With DFT (LDA), we obtain for CsK₃RbF₅ (space group Cm, no. 8) (remark: doubtful: it includes the strain energy of another functional's geometry) an enthalpy of mixing ΔH_mix from the C2/m end members CsRb₄F₅ and CsK₄F₅ of 2.095 meV atom⁻¹.
Calculations on CsK₂Rb₂F₅ (space group C2/m, no. 12) with DFT (LDA) (remark: doubtful: it includes the strain energy of another functional's geometry) yield an enthalpy of mixing ΔH_mix from the C2/m end members CsRb₄F₅ and CsK₄F₅ of 2.761 meV atom⁻¹.